{"formula": "gaseous MgCl(OMe)", "case": "name: chloro(methoxo)magnesium", "xc": "r2SCAN-D4//ωB97X-D3(BJ)", "remark": "not checked against measurements", "vertical IP [eV]": 9.50, "adiabatic ionisation potential (AIP) [eV]": 9.23, "EA_vert [eV]": 0.30, "AEA [eV]": 0.82, "E(neutral) − E(anion) at the anion's equilibrium geometry [eV]": 1.67}
{"formula": "CH4 adsorbed on amorphous Al2O3 with 7.2 OH per nm²", "case": "coverage 0.90 per nm², intact", "xc": "rev-vdW-DF2//r2SCAN+rVV10", "remark": "not checked against measurements; one small patch, and a learned potential made the glass; the surface is metastable, as it has a lower form", "adsorption energy, negative when adsorption is favourable [eV]": -0.19}
{"formula": "a-InGaZnO (In:Ga:Zn = 4:2:3)", "case": "In atom (bonded to 6 O at 2.14 to 2.37 Å), defect-free quenched configuration #1", "xc": "r2SCAN meta-GGA", "remark": "such values missed their lab check, which had only other elements; a learned potential made the glass", "C_Q (e²qQ/h) of ¹¹⁵In [MHz]": 175, "quadrupolar asymmetry": 0.19}
{"formula": "carbon adatom layer on the CoSi2(110) surface exposing both cobalt and silicon", "case": "cell cross-section 1.21 nm^2", "xc": "rev-vdW-DF2", "remark": "not checked against measurements; the surface itself rearranges; lies above a mixture of thinner and denser layers in rev-vdW-DF2", "average formation energy per adsorbate with respect to CH4 and H2 gases, 4.9 adsorbates/nm² [eV]": 2.48}
{"formula": "*CH3O → *HCHO + *H over Ir(111)", "xc": "harmonic transition-state theory on optB88-vdW//rev-vdW-DF2", "remark": "the same calculation in rev-vdW-DF2 missed its lab check on barriers", "log10 of the forward rate constant in s⁻¹ at 200 °C": 10.7, "log10 of the forward rate constant in s⁻¹ at 300 °C": 11.0, "log10 of the forward rate constant in s⁻¹ at 400 °C": 11.3, "log10 of the site-normalized backward rate constant in s⁻¹ at unit coverages, 300 °C": 8.1}
{"formula": "an O vacancy with added S near the interface of amorphous Al2O3 on amorphous InGaZnO4", "case": "2.4 Å into the amorphous InGaZnO4 from interface 1", "xc": "HSE06 hybrid DFT", "remark": "one site in one model; a nearby site is lower; a lower state of another sort isn't counted; a lower structure may be missing; includes a wider rearrangement of the stack; not checked against measurements", "binding energy with respect to atomic S (positive = exothermic binding), q = +2 → +2 [eV]": 2.99, "binding energy of S relative to a free S atom (positive if bound), Fermi level at the VBM of amorphous InGaZnO4 [eV]": 6.63, "sulfur binding energy (positive when bound, relative to the free atom) for a midgap Fermi level in amorphous InGaZnO4 [eV]": 4.01}
{"formula": "bare monoclinic HfO2(-111)", "case": "one impact of a neutral 35 eV Ar atom, incident along the normal, aimed at a point 0.1 Å from the middle of the widest gap between the top atoms, on a line that passes 0.30 Å from O 2.0 Å below the top and 1.78 Å from Hf 1.5 Å below the top, slab at 0 K", "xc": "PBEsol on r2SCAN geometries", "remark": "not checked against measurements; one trajectory, not a mean", "residual energy change ΔE (relaxed slab and departed species at rest minus unperturbed slab and free projectile) [eV]": 2.49}
{"formula": "dissociation step *Rh(CH2CHCH2)3 → *Rh(CH2CHCH2)2 + *CH2CHCH2 on H/Rh(111) with 5.1 H atoms per nm² already on the surface", "case": "cell cross-section 1.57 nm^2", "xc": "RPBE//rev-vdW-DF2", "remark": "only an estimate, as no saddle converged; the reactant is unbound in this method, so this means little", "forward activation barrier from the adsorbed reactant [eV]": 0.20}
{"formula": "one Ni atom adsorbed on the Ta-terminated side of a clean θ-TaN(0001) slab", "xc": "RPBE", "remark": "the same calculation in r2SCAN+rVV10 missed its lab check on barriers", "lowest hopping diffusion barrier [eV]": 0.308}
{"formula": "hydroxylated monoclinic ZrO2(-111) surface (4.5 bridging OH/nm²)", "case": "B atom (in B2H6; bonded to 3 H, and to O of the surface) of reacted B2H6 (rearranged), adsorbed at a surface density of 0.75 × 10¹⁴ per cm²", "xc": "HSE06 ΔSCF on r2SCAN+rVV10 geometries", "remark": "not checked against measurements; other products may be lower", "B 1s core-level shift with respect to B bound to 4 H and another B in gaseous B2H6 [eV]": -1.55}
{"formula": "4H-SiC", "sg": "No. 186", "case": "germanium on the carbon site (GeC), 4H phase, neutral defect on the C h site", "xc": "DFT (PBEsol)", "Ge-Si bond length (3 nearest Si atoms) [Å]": 2.16, "Ge–Si bond-stretching force constant (3 nearest Si neighbours) [eV/Å²]": 17.5, "distance between Ge and its 4th closest Si neighbour [Å]": 2.19, "bond-stretching force constant k between Ge and its 4th closest Si atom [eV/Å²]": 15.7}
{"formula": "gas-phase ion-pair formation e⁻ + InCl3(OMe2) → InCl2(OMe2)⁺ + Cl⁻ + e⁻", "xc": "PBE0-D3(BJ)//ωB97X-D3(BJ)", "remark": "not checked against measurements", "reaction threshold energy from thermochemistry at 0 K [eV]": 7.31}